First-principles data

According to ADP (force field), bcc copper (at 9 GPa) has an enthalpy referenced to the hcp (A3) phase of 38.69 meV/atom.